Calculated properties

Calculations on a random solid solution of (V<sub>x</sub>Ru<sub>1−x</sub>)<sub>2</sub>O<sub>5</sub> (x = 0.75) in Pmmn with r²SCAN+rVV10 yield a mean sizes of spin moments in atomic spheres (Ru) of 0.36 μB.
Calculations on Zn<sub>3</sub>CdSe<sub>4</sub> (110) in P-43m (Se-terminated, with 2 Zn beneath, from the bulk band edges) with r²SCAN yield an ionization potential of 6.00 eV.